Ba3Sr3B2P2O6 (P-6m2)
functional: r2SCAN meta-GGA
formation energy per atom: -2.52 eV atom⁻¹